Compound; Space group; Case; Functional; Remark; Result
B1 K1 N2 Na2; I4/mmm; -; r2SCAN meta-GGA; -; net moment 0.00 μB per atom
As2 P12 Sn1 Zn1; Pnma; -; DFT (PBEsol); -; density 3.71 g/cm³
4H-SiC, doped with 10^17.9 cm⁻³ Al, grown at 1400 °C with anion share 1; -; -; HSE06 defect energies in mass action; an upper limit; log10 of the compensating charge per cm³ 12
Pb1 Pd2 Y5; I4/mcm; -; r2SCAN meta-GGA; -; net moment 0.00 μB per atom
Be1 S2 Zn1; Pmc21; no spin; r2SCAN+rVV10; -; energy of formation -1.06 eV per atom
SrScB3O7; Cmme; -; r2SCAN meta-GGA; -; net moment 0.00 μB per atom
Na2 S3 Zr1; C2/m; -; r2SCAN meta-GGA; -; energy of formation -1.72 eV per atom
H–Si–Si–F dimers at +0.5% strain; -; -; DFT (PBE); -; "strain and crowding energy 0.13 eV per dimer; ionisation energy 5.48 eV"
Ag1 Cs2 H4 Na1; I-4; -; r2SCAN meta-GGA; -; volume 21.3 Å³ per atom
Co1 Ni1 P1; Pnma; -; r2SCAN meta-GGA; -; energy of formation -0.51 eV per atom
ZnIn2Ga2O7; P63mc; -; r2SCAN meta-GGA; -; net moment 0.00 μB per atom
(111)-oriented silicon with a mixed monolayer (⅓ OH, ⅔ I) under an applied strain of +1%; -; -; VASP (HSE06); -; ionisation potential 5.42 eV
Ca2 Cd1 F6; Immm; -; r2SCAN meta-GGA; -; "hole self-trapping energy 1.41 eV; depth of the self-trapped hole's level 3.99 eV"
Al1 Si2 Y2; Immm; -; r2SCAN meta-GGA; -; net moment 0.00 μB per atom
CH3B(SCH3)2 (T = 350 °C); -; -; B3LYP-D3(BJ); -; reaction energy on oxide -0.56 eV
CuGaSe2:Li (N_Li = 10^18.8 cm⁻³, T_growth = 950 °C, anion share = 1, Cu share = 0.5); -; -; HSE (33% exact exchange) defect energies with mass action; -; "log10 of the holes per cm³ 19.82; log10 of the compensating charge per cm³ 19.19; supersaturation -0.745 eV"
LiBe3AlO5; P3m1; -; r2SCAN meta-GGA; -; "hole self-trapping energy 0.92 eV; depth of the self-trapped hole's level 2.49 eV"
CaRu2GeN; Cmcm; -; r2SCAN meta-GGA; -; energy of formation -0.54 eV per atom
Ge2 Ni5 Zn3; R-3m; -; r2SCAN meta-GGA; -; theoretical band gap 0.00 eV
KErBr4; P2/c; interstitial H; r2SCAN, against HSE06's band edges; 4f levels left out; "defect's deepest level, from the nearer band edge 2.69 eV; interstitial hydrogen's donor level below the conduction-band bottom 2.88 eV; defect's acceptor level, above the valence-band top 2.69 eV"
Ru: the Ru(0001) surface with 1 O and 2 H added, structure a38666; -; -; r2SCAN meta-GGA; -; energy from the start -0.28 eV
InSe:Cd (N_Cd = 10^15 cm⁻³, T_growth = 650 °C, anion share = 0.6); -; -; our DFT code (r2SCAN); -; "log10 of the holes per cm³ 7.995; log10 of the compensating charge per cm³ 16.1; log10 of the solubility per cm³ 18.27; supersaturation -0.660 eV"
F2 S2 Zn3; C2/c; -; HSE06 hybrid DFT; -; theoretical least direct gap 3.83 eV
Si: silicon with 2 Pt and 2 H added, in charge state −2, structure 4dc71c; -; -; r2SCAN meta-GGA; -; energy from the start -0.82 eV